{"formula": "electron-impact fragmentation of SOBr2 gas into the cation SBr2⁺ and the atomic anion O⁻", "xc": "CCSD(T)//ωB97X-D3(BJ)", "remark": "not checked against measurements", "thermochemical threshold energy at 0 K [eV]": 11.95}